TiAlW4 (space group Cmmm) (superlattice period 1 + 1) was studied in DFT (PBEsol), where its calculated energy band gap equals 0.00 eV. Within hybrid DFT (HSE06), a 2D sheet of GeBiSbSe4 is found to have a calculated energy band gap of 0.40 eV. Within GW (G0W0 from PBE), ZrSnS4 (space group P3m1) is found to have a calculated energy band gap of 1.74 eV. Within LDA (VWN), CsRbBr2 (space group P4/mmm) (superlattice period 1 + 1) is found to have a calculated energy band gap of 3.85 eV. LiAl3 (space group I4/mmm) was studied in DFT-LDA, where its calculated energy band gap equals 0.00 eV. HfZrCo4 (space group F-43m) (superlattice period 1 + 1) was studied in TPSS, where its calculated energy band gap equals 0.00 eV. A 2D sheet of cadmium iodide (bilayer, 180° twist, I on top of I) was studied in PBE+D3(BJ), where its calculated energy band gap equals 2.33 eV. Within AM05, CoIr (space group R-3m) (superlattice period 1 + 1) (remark: not the ground state) is found to have a calculated energy band gap of 0.00 eV. A 2D sheet of magnesium iodide (parallel-stacked bilayer, I on top of Mg) was studied in DFT-LDA, where its calculated energy band gap equals 3.29 eV. Within DFT (PBE), RuCoNi (space group P3m1) is found to have a calculated energy band gap of 0.00 eV. A 2D sheet of InGaSeTe (parallel-stacked bilayer, Se on top of Te) was studied in HSE06@PBE, where its calculated energy band gap equals 1.83 eV. A 2D sheet of MoSeTe (bilayer, one layer rotated by 180°, Te directly above Mo) was studied in HSE06@PBE, where its calculated energy band gap equals 1.18 eV.